* tungsten (W): RPBE electronic density of states near the Fermi level (within about 0.4 eV) 0.455 states/eV per atom
* B₂MnV in Amm2: MACE-MPA-0 (machine-learned potential) volume per atom 9 A^3/atom